DFT results

When Sc4SeS5 in C2/m (T = 600 K) is calculated with r²SCAN, the frequency below which heat is carried in 100 nm grains (50%) is 77 cm-1 and the frequency below which heat is carried in 100 nm grains (90%) is 199 cm-1.
When BeMgSe2 in Cm (T = 300 K) is calculated with r²SCAN, the frequency below which heat is carried in 100 nm grains (50%) is 81 cm-1 and the frequency below which heat is carried in 100 nm grains (90%) is 151 cm-1.
We ran r²SCAN on Pr4Si3S12 in R3c (at 600 K) and found that its frequency below which heat is carried in 100 nm grains (50%) is 41 cm-1 and its frequency below which heat is carried in 100 nm grains (90%) is 151 cm-1.
When Ca3SeS2 in P-3m1 (T = 300 K) is calculated with r²SCAN, the frequency below which heat is carried in 100 nm grains (50%) is 114 cm-1 and the frequency below which heat is carried in 100 nm grains (90%) is 201 cm-1.
When Cr2HfS4 in C2/m (at 600 K) is calculated with r²SCAN, the frequency below which heat is carried in 100 nm grains (50%) is 59 cm-1 and the frequency below which heat is carried in 100 nm grains (90%) is 148 cm-1.
We ran r2SCAN+rVV10 on BaGeS2 in P21/c (T = 300 K) and found that its frequency below which heat is carried in 100 nm grains (50%) is 46 cm-1 and its frequency below which heat is carried in 100 nm grains (90%) is 173 cm-1.
We ran r2SCAN+U on SnCoO3 in R-3 (T = 600 K) and found that its frequency below which heat is carried in 100 nm grains (50%) is 85 cm-1 and its frequency below which heat is carried in 100 nm grains (90%) is 223 cm-1.
We ran r²SCAN on LaYO2CN2 in P3m1 (T = 300 K) and found that its frequency below which heat is carried in 100 nm grains (50%) is 92 cm-1 and its frequency below which heat is carried in 100 nm grains (90%) is 169 cm-1.
We ran r²SCAN on elpasolite ScNaCs2F6 (T = 300 K) and found that its frequency below which heat is carried in 100 nm grains (50%) is 44 cm-1 and its frequency below which heat is carried in 100 nm grains (90%) is 241 cm-1.
When InSiS3 in P-31m (T = 300 K) is calculated with r2SCAN+rVV10, the frequency below which heat is carried in 100 nm grains (50%) is 49 cm-1 and the frequency below which heat is carried in 100 nm grains (90%) is 130 cm-1.
We ran r²SCAN on Cu2RhF6 in Pnnm (at 300 K) and found that its frequency below which heat is carried in 100 nm grains (50%) is 52 cm-1 and its frequency below which heat is carried in 100 nm grains (90%) is 132 cm-1.
When PdBaSe2 in Cmcm (T = 300 K) is calculated with r2SCAN+rVV10, the frequency below which heat is carried in 100 nm grains (50%) is 50 cm-1 and the frequency below which heat is carried in 100 nm grains (90%) is 162 cm-1.
We ran r²SCAN on Zn2Ca3P4 in C2/m (T = 600 K) and found that its frequency below which heat is carried in 100 nm grains (50%) is 75 cm-1 and its frequency below which heat is carried in 100 nm grains (90%) is 181 cm-1.
We ran r²SCAN on CuBi2O4 in I4cm (T = 300 K) and found that its frequency below which heat is carried in 100 nm grains (50%) is 47 cm-1 and its frequency below which heat is carried in 100 nm grains (90%) is 257 cm-1.
When GaIr2Nb2Sb in I-42d (T = 600 K) is calculated with r²SCAN, the frequency below which heat is carried in 100 nm grains (50%) is 83 cm-1 and the frequency below which heat is carried in 100 nm grains (90%) is 162 cm-1.
When MgBa2P2 in Cmc21 (T = 300 K) is calculated with r2SCAN+rVV10, the frequency below which heat is carried in 100 nm grains (50%) is 52 cm-1 and the frequency below which heat is carried in 100 nm grains (90%) is 184 cm-1.
When Y2Te3 in Fddd (at 600 K) is calculated with r2SCAN+rVV10, the frequency below which heat is carried in 100 nm grains (50%) is 35 cm-1 and the frequency below which heat is carried in 100 nm grains (90%) is 100 cm-1.
When RhBaSbO6 in P312 (T = 300 K) is calculated with r²SCAN, the frequency below which heat is carried in 100 nm grains (50%) is 65 cm-1 and the frequency below which heat is carried in 100 nm grains (90%) is 227 cm-1.
We ran r²SCAN on SnInCuS4 thiospinel in Imma (T = 600 K) and found that its frequency below which heat is carried in 100 nm grains (50%) is 47 cm-1 and its frequency below which heat is carried in 100 nm grains (90%) is 134 cm-1.
When PdCdF6 in R-3 (T = 300 K) is calculated with r²SCAN, the frequency below which heat is carried in 100 nm grains (50%) is 42 cm-1 and the frequency below which heat is carried in 100 nm grains (90%) is 126 cm-1.
When AlAsO4 in P3121 (T = 600 K) is calculated with r²SCAN, the frequency below which heat is carried in 100 nm grains (50%) is 61 cm-1 and the frequency below which heat is carried in 100 nm grains (90%) is 269 cm-1.
We ran r2SCAN+rVV10 on K2BiScTe4 in P2/m (at 300 K) and found that its frequency below which heat is carried in 100 nm grains (50%) is 46 cm-1 and its frequency below which heat is carried in 100 nm grains (90%) is 105 cm-1.
We ran r2SCAN+U on Ba3Nb2MoO9 in P-3m1 (at 300 K) and found that its frequency below which heat is carried in 100 nm grains (50%) is 147 cm-1 and its frequency below which heat is carried in 100 nm grains (90%) is 304 cm-1.
We ran r²SCAN on matlockite-type TbOCl (T = 600 K) and found that its frequency below which heat is carried in 100 nm grains (50%) is 106 cm-1 and its frequency below which heat is carried in 100 nm grains (90%) is 448 cm-1.
When GaNiZrLi in F-43m (T = 600 K) is calculated with r²SCAN, the frequency below which heat is carried in 100 nm grains (50%) is 119 cm-1 and the frequency below which heat is carried in 100 nm grains (90%) is 175 cm-1.
We ran r²SCAN on AgScW2O8 in C2/c (at 600 K) and found that its frequency below which heat is carried in 100 nm grains (50%) is 62 cm-1 and its frequency below which heat is carried in 100 nm grains (90%) is 709 cm-1.
When TiNiO3 in R3c (T = 300 K) is calculated with r2SCAN+U, the frequency below which heat is carried in 100 nm grains (50%) is 126 cm-1 and the frequency below which heat is carried in 100 nm grains (90%) is 264 cm-1.
When CuErBaSe3 in Cmcm (T = 300 K) is calculated with r2SCAN+rVV10, the frequency below which heat is carried in 100 nm grains (50%) is 49 cm-1 and the frequency below which heat is carried in 100 nm grains (90%) is 112 cm-1.
We ran r²SCAN on half-Heusler PdScSb (T = 300 K) and found that its frequency below which heat is carried in 100 nm grains (50%) is 81 cm-1 and its frequency below which heat is carried in 100 nm grains (90%) is 150 cm-1.
We ran r²SCAN on SnAgTeO6 in C2/c (T = 300 K) and found that its frequency below which heat is carried in 100 nm grains (50%) is 71 cm-1 and its frequency below which heat is carried in 100 nm grains (90%) is 198 cm-1.
When NpAgCsS3 in Cmcm (T = 300 K) is calculated with r2SCAN+rVV10, the frequency below which heat is carried in 100 nm grains (50%) is 50 cm-1 and the frequency below which heat is carried in 100 nm grains (90%) is 108 cm-1.
When CuAl2O4 in Cm (at 600 K) is calculated with r²SCAN, the frequency below which heat is carried in 100 nm grains (50%) is 76 cm-1 and the frequency below which heat is carried in 100 nm grains (90%) is 322 cm-1.